| compound | space group | theory | result |
|---|---|---|---|
| Sr2IrPdAl4 | Amm2, No. 38 | r2SCAN | bulk modulus B 61 GPa |
| MnCo2Sn3 | Cmmm | r2SCAN | (ρλ)_max (worst transport axis) 79.5 ×10⁻¹⁶ Ω m² |
| SrGe3 | I4/mmm, No. 139 | r2SCAN | 4d-projected local density of states at the Fermi level per eV per strontium atom 0.27; 4s-projected local density of states at the Fermi level per eV per germanium atom 0.053; 4p-projected local density of states at the Fermi level per eV per germanium atom 0.35 |
| TaCrGa | Imma | r2SCAN | occupation n_4p per Ga atom 2.5; centre of gravity of the occupied Ga 4p states with respect to the Fermi energy -3.69 eV |
| BaCu4SnP2 | P4/mmm, No. 123 | r2SCAN | (ρλ)_max (worst transport axis) 26.3 ×10⁻¹⁶ Ω m² |
| Fe3Ir | R-3m, No. 166 | r2SCAN | size of the spin moment per iron atom with spin-orbit interaction included 3.00 Bohr magnetons; size of the spin moment per iridium atom with spin-orbit interaction included 0.81 Bohr magnetons; total spin magnetic moment with spin-orbit coupling 9.44 μB per formula unit |
| ordered Hf0.5Zr1.5Ni | Fmm2, No. 42 | r2SCAN | second-order elastic constant C44 15.1 GPa; second-order elastic constant C55 34.1 GPa; second-order elastic constant C66 18.4 GPa |
| Hf2Pd2Cu2InAl | P-4m2, No. 115 | r2SCAN | cell volume per atom 16.2 Å^3/atom |